rev-vdW-DF2 predicts that the band of the symmetric Si-O stretch of O bonded to C and Si (the higher in wavenumber of 2 such; one mode per cell) at the reacting site after the step Si-H* + SiPh(OMe)3 → Si-SiPh(OMe)2* + MeOH on hydrogen-terminated silicon (100)-(2×1) with one hydrogen atom at each end of every dimer (in-plane cell area of 1.2 nm²) (remark: the product may have lower forms) has an average bond length for the stretching mode of 1.658 Å.
rev-vdW-DF2 predicts that the band of the N-C stretch of CH2 bonded to C and N (mixed with the N-C stretch of CH3 bonded to N; C-C stretch of CH3 bonded to C; the 2nd highest in wavenumber of 3 such; one mode per cell) at the reacting site before the step O-H* + O-Hf(NEtMe)3* → (O)2Hf(NEtMe)2* + HNEtMe (earlier: Hf(NEtMe)4 binds at O-H and loses NEtMe as HNEtMe) on a-SiO2 terminated by OH at an areal density of 4.1 nm⁻² (in-plane cell area of 1.5 nm²) (remark: one small patch, and a learned potential made the glass) has an average bond length for the stretching mode of 1.462 Å.